Computed values

Within DFT-r2SCAN, the (01-18) surface of Mn3Co2 (R-3m) is found to have a surface energy of 2.42 J/m².

Within DFT-r2SCAN, a (110)-oriented surface of tetragonal lithium tetrahydroborate (P42/n) (remark: perhaps lowered by a distortion) is found to have a surface energy of 0.09 J/m².

Within r²SCAN+U, a (101)-oriented surface of tetragonal potassium iron palladium fluoride KFePdF6 (I4/mmm) is found to have a surface energy of 0.83 J/m².

Within DFT-r2SCAN, a (11-20)-oriented surface of trigonal Ti-Mo-Fe compound Ti2MoFe6 (P-3m1) is found to have a surface energy of 2.42 J/m².

Within r²SCAN+rVV10, a (0001)-oriented surface of trigonal metaboric acid (P32) is found to have a surface energy of 0.30 J/m².

A (211)-oriented surface of tetragonal calcium lanthanum telluride CaLa2Te4 (I-42d) was studied in DFT-r2SCAN (remark: perhaps lowered by a distortion), where its surface energy equals 0.48 J/m².

A (001)-oriented surface of monoclinic B4N4Se3 (P2) was studied in DFT-r2SCAN, where its surface energy equals 0.03 J/m².

Within DFT-r2SCAN, the (010) surface of WNiBe (Pnma) (no spin) is found to have a surface energy of 3.52 J/m².

Within DFT-r2SCAN, a (0001)-oriented surface of trigonal strontium magnesium zinc phosphide Sr2Mg3ZnP4 (P3m1) is found to have a surface energy of 0.73 J/m².

Within r²SCAN+D4, a (010)-oriented surface of orthorhombic antimony (Cmce) is found to have a surface energy of 0.21 J/m².

A (110)-oriented surface of cubic Fe-Co-Rh compound Fe11Co2Rh3 (Pm-3m) was studied in DFT-r2SCAN, where its surface energy equals 2.47 J/m².

Within r²SCAN+rVV10, a (101)-oriented surface of orthorhombic yttrium chromium sulfide YCrS3 (Pnma) is found to have a surface energy of 1.06 J/m².

A (100)-oriented surface of orthorhombic CuSi2N3 (Imm2) was studied in DFT-r2SCAN, where its surface energy equals 2.23 J/m².

Within DFT-r2SCAN, a (001)-oriented surface of monoclinic Cs3SiTe3 (C2/m) is found to have a surface energy of 0.23 J/m².

A (111)-oriented surface of cubic Ta-Nb-Mn-Sn compound TaNb7Mn16Sn8 (F-43m) was studied in DFT-r2SCAN, where its surface energy equals 1.41 J/m².

Within DFT-r2SCAN, the (011) surface of VPd3S (Cc) (remark: perhaps lowered by a distortion) is found to have a surface energy of 0.83 J/m².

A (110)-oriented surface of cubic Cs-Au-Sn compound CsAuSn2 (Fd-3m) was studied in DFT-r2SCAN, where its surface energy equals 0.34 J/m².

Within DFT-r2SCAN, the (10-10) surface of Y6CrTe2 (P-62m) is found to have a surface energy of 0.71 J/m².

A (130)-oriented surface of tetragonal Nb-Al-Sn compound Nb15Al3Sn2 (P42/m) was studied in DFT-r2SCAN, where its surface energy equals 2.18 J/m².

A (10-12)-oriented surface of trigonal thorium iron silicide Th2Fe9Si (P3m1) was studied in DFT-r2SCAN, where its surface energy equals 2.02 J/m².

Within DFT-r2SCAN, a (100)-oriented surface of tetragonal lutetium manganese carbide LuMn4C4 (I4/m) is found to have a surface energy of 1.92 J/m².

Within r²SCAN+D4, a (10-10)-oriented surface of rhombohedral sulphur (R-3) is found to have a surface energy of 0.12 J/m².

A (013)-oriented surface of orthorhombic Na-Cd-Bi compound NaCdBi (Pnma) was studied in r²SCAN+rVV10, where its surface energy equals 0.46 J/m².

A (213)-oriented surface of tetragonal Mn-Ni-Pt compound Mn4NiPt3 (I4/mmm) was studied in DFT-r2SCAN, where its surface energy equals 2.07 J/m².